Formula & System & Theory & Remark & Reaction enthalpy at 298 K [eV] \\
\hline
the reaction RuH2(PF3)4(g) → Ru(s) + 4 PF3(g) + H2(g) & - & CCSD(T) with measured sublimation enthalpies & - & 2.31 \\
reaction 1/2 [RhCl(CO)2]2(g) + O2(g) → Rh(s) + 2 CO2(g) + 1/2 Cl2(g) & - & ωB97M-V with measured sublimation enthalpies & this method missed its lab check & -4.28 \\
reaction MoO2Cl2(g) + 2 NH3(g) → Mo(s) + N2(g) + 2 HCl(g) + 2 H2O(g) & - & ωB97M(2) with measured sublimation enthalpies & the same calculation in ωB97M-V missed its lab check & 0.82 \\
reaction IrCp(CO)2(g) + 5 NH3(g) → Ir(s) + 5 HCN(g) + 2 CO(g) + 15/2 H2(g) & - & ωB97M(2) with measured sublimation enthalpies & the same calculation in ωB97M-V missed its lab check & 9.60 \\
reaction 3 Ir(acac)(CO)2(g) + 5/2 Si2H6(g) → Ir3Si5(s) + 3 CH3C(O)CHCCH2(g) + 3/2 CO2(g) + 9/2 CO(g) + 15/2 H2(g) + 3/2 H2O(g) & acac: acetylacetonate & ωB97M-V with measured sublimation enthalpies and rev-vdW-DF2's formation energy of the solid & this method missed its lab check & -0.07 \\
reaction Mo(C$_{6}$H$_{6}$)$_{2}$(g) + 2 SiH$_{4}$(g) → MoSi$_{2}$(s) + 2 C$_{6}$H$_{6}$(g) + 4 H$_{2}$(g) & - & ωB97M(2) with measured sublimation enthalpies and rev-vdW-DF2's formation energy of the solid & the same calculation in ωB97M-V missed its lab check & -3.07 \\
the reaction TaCp(CO)4(g) + 5/2 SiH2Cl2(g) → TaSi2(s) + 1/2 SiCl2(g) + 5/2 C2H2(g) + 4 CO(g) + 1/2 H2(g) + 4 HCl(g) & - & CCSD(T) with measured sublimation enthalpies and rev-vdW-DF2's formation energy of the solid & - & 8.89 \\
reaction 2 Ni(CH2CHCH2)Cp(g) + SiCl4(g) + 4 H2(g) → Ni2Si(s) + 2 CpH(g) + 2 CH3CHCH2(g) + 4 HCl(g) & - & ωB97M(2) with measured sublimation enthalpies and rev-vdW-DF2's formation energy of the solid & the same calculation in ωB97M-V missed its lab check & 2.18 \\
reaction IrF$_{6}$(g) + 4 Al(CH$_{3}$)$_{3}$(g) → IrAl(s) + 3 Al(CH$_{3}$)F$_{2}$(g) + 9 CH$_{3}$(g) & - & ωB97M-V with measured sublimation enthalpies and rev-vdW-DF2's formation energy of the solid & this method missed its lab check & -1.80 \\
reaction Ti(N(CH3)2)4(g) + 2/3 Si3H8(g) → TiSi2(s) + 4 CH3NCH2(g) + 14/3 H2(g) & - & CCSD(T) with measured sublimation enthalpies and rev-vdW-DF2's formation energy of the solid & - & 3.54 \\
the reaction 3 Al(C2H5)3(g) + RhF6(g) → RhAl(s) + 2 AlF3(g) + 9 C2H4(g) + 9/2 H2(g) & - & ωB97M(2) with measured sublimation enthalpies and rev-vdW-DF2's formation energy of the solid & the same calculation in ωB97M-V missed its lab check & -12.00 \\
the reaction 2 Ni(CH2CHCH2)2(g) + 6 Al(CH3)2Cl(g) → Ni2Al3(s) + 3 Al(CH3)Cl2(g) + 21/2 C2H2(g) + 13 H2(g) & - & CCSD(T) with measured sublimation enthalpies and rev-vdW-DF2's formation energy of the solid & - & 20.66 \\